the study of doping limits (r2SCAN, against HSE06's band edges) run on MgCdPtO4 [Imma] finished: p-type pinning energy relative to the VBM = 0.69 eV, n-type doping limit below the CBM = 0.64 eV, doping limit (lesser of n-type and p-type) = 0.64 eV
the study of doping limits (r2SCAN+rVV10, against HSE06's band edges) run on Ca4PbS5 [I4/m] finished: p-type pinning energy relative to the VBM = -0.78 eV, n-type doping limit below the CBM = 0.93 eV
the study of doping limits (r2SCAN+rVV10, against HSE06's band edges) run on ordered In0.5Ga0.5Te [P63mc] finished: p-type pinning energy relative to the VBM = -0.77 eV, n-type doping limit below the CBM = -0.21 eV
the study of doping limits (r2SCAN, against HSE06's band edges) run on Ba2CuScO4 [P4/mmm] finished: p-type pinning energy relative to the VBM = 0.52 eV, n-type doping limit below the CBM = 0.74 eV
the study of doping limits (r2SCAN, against HSE06's band edges) run on B3AsP2 [Cmc21] finished: p-type pinning energy relative to the VBM = -1.22 eV, n-type doping limit below the CBM = -0.25 eV
the study of doping limits (r2SCAN, against HSE06's band edges) run on ordered LiAgZnGe0.5Si0.5O4 [P1] finished: p-type pinning energy relative to the VBM = 0.81 eV, n-type doping limit below the CBM = 0.98 eV, doping limit (lesser of n-type and p-type) = 0.81 eV
the study of doping limits (r2SCAN, against HSE06's band edges) run on ordered Mg0.5Cd0.5Se [P-4m2] finished: p-type pinning energy relative to the VBM = 0.15 eV, n-type doping limit below the CBM = -0.58 eV, larger of the n-type and p-type doping limits = 0.15 eV
the study of doping limits (r2SCAN, against HSE06's band edges) run on BaSr2Mg2Cu2P4 [P-3] finished: p-type pinning energy relative to the VBM = -0.89 eV, n-type doping limit below the CBM = 0.32 eV